{"compound": "Li₆Ca₃MgP₂N₈", "space_group": "P1, no. 1", "method": "r²SCAN", "shear modulus of elasticity [GPa]": 65, "Young modulus [GPa]": 154}
{"compound": "Nb₇S₁₂F", "space_group": "P31m, no. 157", "method": "r²SCAN+rVV10", "shear modulus of elasticity [GPa]": 20, "Young modulus [GPa]": 49}
{"compound": "LiPd₆Pb", "space_group": "P6₃/mmc, no. 194", "method": "r²SCAN", "shear modulus of elasticity [GPa]": 22, "Young modulus [GPa]": 62}
{"compound": "sperrylite (PtAs₂)", "method": "r²SCAN", "shear modulus of elasticity [GPa]": 99.3, "Young modulus [GPa]": 245}
{"compound": "Na2ZnH2Te", "space_group": "Pmmn", "method": "r²SCAN+rVV10", "shear modulus of elasticity [GPa]": 15, "Young modulus [GPa]": 37}
{"compound": "Li₂₄BeZn₇P₄", "space_group": "P3m1, no. 156", "method": "r²SCAN", "shear modulus of elasticity [GPa]": 32, "Young modulus [GPa]": 76}
{"compound": "KPb4(AsO4)3", "space_group": "P63", "method": "r²SCAN+rVV10", "shear modulus of elasticity [GPa]": 28, "Young modulus [GPa]": 70}
{"compound": "InMo₂O₄", "space_group": "P-1, no. 2", "method": "r²SCAN+rVV10", "shear modulus of elasticity [GPa]": 37, "Young modulus [GPa]": 93}